Calculated properties

According to ωB97M-V/SMD//B3LYP-D4, Ge-H bond scission by HF in GeH(GeH3)2-H (a Ge model cluster) in water (direct reaction in 1 M etchant without forming an adduct, 6 extra explicit solvent waters) (remark: this method missed its lab check; the change with temperature is unreliable; ωB97M-V's barriers for Ge and SiGe are far above those from measured etch rates) has a largest free energy barrier at 80 °C measured from the reactants or any preceding minimum of 147.0 kJ mol⁻¹ and a lg(k/s⁻¹) per bond from Eyring theory at 80 °C and c(etchant) = 1 mol/L of -8.9.
According to ωB97M-V/SMD//B3LYP-D4, acid-promoted hydrolysis of the Si–C linkage in Si(CH2SiH3)(OH)2–CH2SiH3 (model compound for SiC or SiCO) with aqueous H3O⁺ (direct reaction in 1 M etchant without forming an adduct, 3 extra explicit solvent waters) (remark: this method missed its lab check; the change with temperature is unreliable; a lower path may exist; probably too high, as the hydronium must stay beside the bond) has a largest free energy barrier at 80 °C measured from the reactants or any preceding minimum of 169.6 kJ mol⁻¹, a lg(k/s⁻¹) per bond from Eyring theory at 80 °C and c(etchant) = 1 mol/L of -12.2, a largest free energy barrier at 160 °C measured from the reactants or any preceding minimum of 185.9 kJ mol⁻¹ and a lg(k/s⁻¹) per bond from Eyring theory at 160 °C and c(etchant) = 1 mol/L of -9.5.
At the ωB97M-V/SMD//B3LYP-D4 level, the breaking of the Si-C bond by H2O attack on Si(OH)F2-CH3 (a molecular model of low-k organosilicate) in aqueous media (3 additional explicit water molecules, pure water, associative mechanism) (remark: this method missed its lab check; the change with temperature is unreliable) shows a largest free energy barrier at 80 °C measured from the reactants or any preceding minimum of 174.0 kJ mol⁻¹, a log10 of the Eyring rate constant per bond (s⁻¹) in pure water at 80 °C of -12.9, a largest free energy barrier at 160 °C measured from the reactants or any preceding minimum of 187.7 kJ mol⁻¹ and a log10 of the Eyring rate constant per bond (s⁻¹) in pure water at 160 °C of -9.7.
At the ωB97M-V/SMD//B3LYP-D4 level, the Ge–H bond-breaking reaction of GeH(SiH3)2–H, a cluster model for SiGe, with OH⁻(aq) (direct reaction in 1 M etchant without forming an adduct, 3 extra explicit solvent waters) (remark: this method missed its lab check; the change with temperature is unreliable; ωB97M-V's barriers for Ge and SiGe are far above those from measured etch rates) shows a largest free energy barrier at 80 °C measured from the reactants or any preceding minimum of 134.6 kJ mol⁻¹ and a lg(k/s⁻¹) per bond from Eyring theory at 80 °C and c(etchant) = 1 mol/L of -7.0.
At the ωB97M-V/SMD//B3LYP-D4 level, Ge–Si bond oxidation by aqueous H2O2/HCl in the GeH2(SiH3)-SiH3 cluster model of SiGe (+3 explicit H2O, [preassociated etchant] = 1 M, one-step oxidation) (remark: this method missed its lab check; the change with temperature is unreliable; ωB97M-V's barriers for Ge and SiGe are far above those from measured etch rates) shows a largest free energy barrier at 80 °C measured from the reactants or any preceding minimum of 150.3 kJ mol⁻¹ and a log10(k_Eyring/s⁻¹) per bond at 80 °C with 1 mol/L pre-associated etchant of -9.4.
According to ωB97M-V/SMD//B3LYP-D4, Ge–Si bond oxidation in Ge(SiH3)2F-SiH3 (SiGe model cluster) by aqueous HO2⁻ (microsolvated by 3 additional H2O, c(etchant) = 1 mol/L, oxidation in multiple steps) (remark: this method missed its lab check; the change with temperature is unreliable; ωB97M-V's barriers for Ge and SiGe are far above those from measured etch rates) has a ΔG‡ at 80 °C (maximum rise in G from the reactants or any prior on- or off-path minimum) of 39.2 kJ mol⁻¹ and a lg(k/s⁻¹) per bond from Eyring theory at 80 °C and c(etchant) = 1 mol/L of 7.1.
According to ωB97M-V/SMD//B3LYP-D4, aqueous Ga-O scission with HBr as the etching species (Ga(OH)2(H2O)-OGa(OH)2(H2O) cluster for Ga2O3) (extra explicit H2O: 3, etchant: 1 mol/L, preassociated, pathway: metal binds incoming ligand first) (remark: this method missed its lab check; the change with temperature is unreliable; the metal has fewer neighbors than in many solids, so may react far more easily than its film; the metal may hold too few waters; ωB97M-V's barriers on metals are below measured ones; forms with a further bridge, which can be much lower, were left out) has a largest free energy barrier at 80 °C measured from the reactants or any preceding minimum of 35.0 kJ mol⁻¹ and a log10(k_Eyring/s⁻¹) per bond at 80 °C with 1 mol/L pre-associated etchant of 7.7.
According to ωB97M-V/SMD//B3LYP-D4, the aqueous oxidation of the Ge-Si bond of GeH-Si at a corner of a ten-atom cage cut from silicon and capped with H, as on a (111) face, with Si elsewhere (a cluster model of SiGe) by peracetic acid (3 further explicit waters, etchant at 1 mol/L, multistep oxidation) (remark: this method missed its lab check; the change with temperature is unreliable; ωB97M-V's barriers for Ge and SiGe are far above those from measured etch rates) has a largest free energy barrier at 80 °C measured from the reactants or any preceding minimum of 125.9 kJ mol⁻¹ and a lg(k/s⁻¹) per bond from Eyring theory at 80 °C and c(etchant) = 1 mol/L of -5.8.
According to ωB97M-V/SMD//B3LYP-D4, HF-induced splitting of GeCl(OH)2-OGeH3 (GeO2 model cluster) at its Ge–O bond with H3O⁺ as co-reactant under aqueous conditions (with 3 extra water molecules treated explicitly, 1 mol L⁻¹ preassembled etchant, via an associative pathway) (remark: this method missed its lab check; the change with temperature is unreliable) has a largest free energy barrier at 80 °C measured from the reactants or any preceding minimum of 49.3 kJ mol⁻¹ and a log10(k_Eyring/s⁻¹) per bond at 80 °C with 1 mol/L pre-associated etchant of 5.6.
According to ωB97M-V/SMD//B3LYP-D4, the aqueous cleavage of the Ge-O bond of Ge(OH)3-OSiH3 (a cluster model of SiGe's oxide) by H2SO4 (3 further explicit waters, etchant at 1 mol/L, its parts already together, associative path) (remark: this method missed its lab check; the change with temperature is unreliable) has a largest free energy barrier at 80 °C measured from the reactants or any preceding minimum of 51.9 kJ mol⁻¹, a log10(k_Eyring/s⁻¹) per bond at 80 °C with 1 mol/L pre-associated etchant of 5.2, a largest free energy barrier at 160 °C measured from the reactants or any preceding minimum of 68.0 kJ mol⁻¹ and a log10(k_Eyring/s⁻¹) per bond at 160 °C with 1 mol/L pre-associated etchant of 4.8.
At the ωB97M-V/SMD//B3LYP-D4 level, Si nitride Si-N bond cleavage by OH⁻ (Si(NH2)(OH)2-NHSiH3 cluster, aqueous phase) (3 additional explicit water molecules, 1 M etchant, associative mechanism) (remark: this method missed its lab check; the change with temperature is unreliable; probably overstates the barrier, as another protonated group would leave first; ωB97M-V's Si-N barriers are far below those from measured etch rates) shows a largest free energy barrier at 80 °C measured from the reactants or any preceding minimum of 55.6 kJ mol⁻¹ and a lg(k/s⁻¹) per bond from Eyring theory at 80 °C and c(etchant) = 1 mol/L of 4.6.